Computed values

r2SCAN gives Ba3InSn2O9 (P-3m1) a calculated Eg^SOC of 0.00 eV.

HSE06 gives CoFeF5 (Immm) a largest unsigned sphere-projected magnetic moment among iron sites of 4.06 μB and a largest unsigned sphere-projected magnetic moment among cobalt sites of 2.59 μB.

r2SCAN + spin-orbit coupling predicts that Cs2BaOsO6 (Fm-3m) has a bandgap (r2SCAN, SOC included) of 1.37 eV.

r2SCAN gives Ta2Pd5Pt5 (C2/m) a N(EF) with SOC of 0.48 per eV per atom.

r2SCAN predicts that Hf2CuIn (P4/mmm) has an EFG asymmetry parameter η at the In site of 0.00, an unsigned quadrupole coupling constant (QCC) of In of 194 MHz and a frequency of the uppermost In NQR line of 32.4 MHz.

r2SCAN gives ScIn3S6 (R3) a Vzz at the Sc nucleus of 0.38 ×10²¹ V/m², an EFG asymmetry parameter η at the Sc site of 0.00, an unsigned quadrupole coupling constant (QCC) of Sc of 2.04 MHz and a frequency of the uppermost Sc NQR line of 0.437 MHz.

r2SCAN gives Pd8Bi2Sb (C2/m) an interband contribution to ε2 at 0.5 eV of 67, an interband contribution to ε2 at 0.75 eV of 52, an interband contribution to ε2 at 1 eV of 43, an interband contribution to ε2 at 1.25 eV of 33, an interband contribution to ε2 at 1.5 eV of 26 and an interband contribution to ε2 at 2 eV of 18.

r2SCAN predicts that LaPtAlSi2 (I4mm) has an average interband ε₂ between 800 and 2500 nm of 25.

r2SCAN predicts that MgCr2O7 (magnesium dichromate) (P2_1) has a ∂Eg/∂p of -30.5 meV/GPa, a calculated V(dE_g/dV) of 1.18 eV and a bulk modulus (K) of 38.9 GPa.

r2SCAN predicts that SrMg8Zn4 (I4/mmm) has an interband contribution to ε2 at 3 eV of 6.9 and an interband contribution to ε2 at 5 eV of 1.6.

r2SCAN gives Mo2Co3Ir3 (Pm) a N(EF) of 0.54 per eV per atom.

r2SCAN gives Co2Si (dicobalt silicide) (Pbcm) a minimum cobalt–silicon bond distance d_min of 2.28 Å.

r2SCAN predicts that CaAgAuIn (F-43m) has a formation energy of -0.49 eV atom⁻¹.

r2SCAN+rVV10 shifted to the HSE06 gap predicts that RbTl2PaTe4 (P2/m) has a static refractive index n(0) of 2.90, an electronic part of the relative permittivity (εel) of 8.38, a n at 589 nm of 3.66, a Δn (long-wavelength limit) of 0.425, an optical anisotropy Δn (589 nm) of 1.035 and an E_onset (direct absorption, α = 1/μm) of 1.62 eV.

r2SCAN gives Sc4MgAl3 (P4/mmm) an elastic constant C11 of 169 GPa, an elastic constant C12 of -8.3 GPa, an elastic constant C13 of 63.2 GPa, an elastic constant C33 of 94.9 GPa, an elastic constant C44 of 90.7 GPa and an elastic constant C66 of 18.2 GPa.

r2SCAN predicts that GdTl (P4/mmm) has a calculated bandgap energy of 0.00 eV.